{"formula": "Ca3Mg2Cu2As4", "sg": "P-3m1", "case": "holes", "xc": "HSE06 + SOC", "S at carrier concentration 1e+18 cm⁻³ and T = 600 K [μV K⁻¹]": 479, "S at carrier concentration 1e+19 cm⁻³ and T = 600 K [μV K⁻¹]": 287, "S at carrier concentration 1e+20 cm⁻³ and T = 600 K [μV K⁻¹]": 122}
{"formula": "Al2SrO4", "sg": "P2_1", "xc": "DFT (r2SCAN)", "Fröhlich effective mass for holes [m_e]": 4.5, "Frohlich mass (electron) [m_e]": 0.43}
{"formula": "SnNa5P3", "sg": "P2_1/c", "xc": "DFT (r2SCAN)", "specific heat at constant volume at 298 K [J/g·K]": 0.646}
{"formula": "Bi4Pd4Zr3", "sg": "I-42m", "case": "free carriers (electrons)", "xc": "HSE06 + SOC", "(S²σ/τ)_max at room temperature subject to abs(S) ≥ 100 μV/K [×10¹⁰ W/(m K² s)]": 2.4, "(S²σ/τ)_max at T = 600 K subject to abs(S) ≥ 100 μV/K [×10¹⁰ W/(m K² s)]": 35}